r2SCAN+rVV10 run on HfO2(001) (monoclinic, hydroxylated, bridging OH at 7.6 nm⁻²), surface O atom (bonded to 2 Hf, and to Hf of the adsorbate; 0.6 Å below the adsorbate-free surface's top heavy atom; one of 2 alike) beside the adsorbed product of the step O-H* + Hf(NMe2)4 → O-Hf(NMe2)3* + HNMe2, at a coverage of 0.95/nm² (remark: the product may have lower forms) finished: d_min(O–Hf) = 2.03 Å, longest O-Hf bond distance = 2.15 Å, O–Hf(ads) bond length = 2.16 Å